* anticotunnite dicesium selenide, temperature: 300: Boltzmann equation in PET-MAD, on a structure that the potential relaxed and DFT didn't off-diagonal fraction κ_OD/κ_L at room temperature (phonon Boltzmann transport, MLFF) 30 %, four-phonon scattering fraction for heat-carrying phonons at room temperature (BTE, MLIP) 21 %, cutoff MFP giving half of the total lattice thermal conductivity at room temperature by the BTE with a machine-learned force field 3.6 nm
* Rh2S3 in R-3c, temperature: 300: Boltzmann equation in PET-MAD, on a structure that the potential relaxed and DFT didn't off-diagonal fraction κ_OD/κ_L at room temperature (phonon Boltzmann transport, MLFF) 1 %, four-phonon scattering fraction for heat-carrying phonons at room temperature (BTE, MLIP) 3 %, cutoff MFP giving half of the total lattice thermal conductivity at room temperature by the BTE with a machine-learned force field 92.9 nm
* Be1 Na1 P1 in No. 194, temperature: 300: Boltzmann equation in PET-MAD, on a structure that the potential relaxed and DFT didn't off-diagonal fraction κ_OD/κ_L at room temperature (phonon Boltzmann transport, MLFF) 1 %, four-phonon scattering fraction for heat-carrying phonons at room temperature (BTE, MLIP) 23 %, cutoff MFP giving half of the total lattice thermal conductivity at room temperature by the BTE with a machine-learned force field 21.7 nm
* K1 O6 Sb1 Te1 in No. 149, temperature: 300: Boltzmann equation in PET-MAD, on a structure that the potential relaxed and DFT didn't off-diagonal fraction κ_OD/κ_L at room temperature (phonon Boltzmann transport, MLFF) 2 %, four-phonon scattering fraction for heat-carrying phonons at room temperature (BTE, MLIP) 6 %, cutoff MFP giving half of the total lattice thermal conductivity at room temperature by the BTE with a machine-learned force field 31.9 nm
* Dy1 O2 Se1 Y1 in No. 164, temperature: 300: Boltzmann equation in PET-OMat, on a structure that the potential relaxed and DFT didn't off-diagonal fraction κ_OD/κ_L at room temperature (phonon Boltzmann transport, MLFF) 2 %, four-phonon scattering fraction for heat-carrying phonons at room temperature (BTE, MLIP) 6 %, cutoff MFP giving half of the total lattice thermal conductivity at room temperature by the BTE with a machine-learned force field 30.8 nm
* lithium metathiogermanate in No. 36, temperature: 300: Boltzmann equation in PET-MAD, on a structure that the potential relaxed and DFT didn't off-diagonal fraction κ_OD/κ_L at room temperature (phonon Boltzmann transport, MLFF) 2 %, four-phonon scattering fraction for heat-carrying phonons at room temperature (BTE, MLIP) 15 %, cutoff MFP giving half of the total lattice thermal conductivity at room temperature by the BTE with a machine-learned force field 44.3 nm
* Cu3 Li2 N2 Na1 in No. 5, temperature: 300: Boltzmann equation in PET-MAD, on a structure that the potential relaxed and DFT didn't off-diagonal fraction κ_OD/κ_L at room temperature (phonon Boltzmann transport, MLFF) 6 %, four-phonon scattering fraction for heat-carrying phonons at room temperature (BTE, MLIP) 8 %, cutoff MFP giving half of the total lattice thermal conductivity at room temperature by the BTE with a machine-learned force field 15.6 nm
* cadmium hafnate in No. 62, temperature: 300: Boltzmann equation in PET-MAD, on a structure that the potential relaxed and DFT didn't off-diagonal fraction κ_OD/κ_L at room temperature (phonon Boltzmann transport, MLFF) 12 %, four-phonon scattering fraction for heat-carrying phonons at room temperature (BTE, MLIP) 12 %, cutoff MFP giving half of the total lattice thermal conductivity at room temperature by the BTE with a machine-learned force field 8.9 nm